Computed values

With r2SCAN meta-GGA, we obtain for Ti4AlSnC2 in P-6m2 a 3d-projected electron count per Ti site in the occupied bands of 2.8, an occupied Ti 3d band center relative to the Fermi level of -2.44 eV, a 3p-projected electron count per Al site in the occupied bands of 2.3, an occupied Al 3p band center relative to the Fermi level of -2.49 eV, a 5s-projected electron count per Sn site in the occupied bands of 1.4 and an occupied Sn 5s band center relative to the Fermi level of -7.88 eV.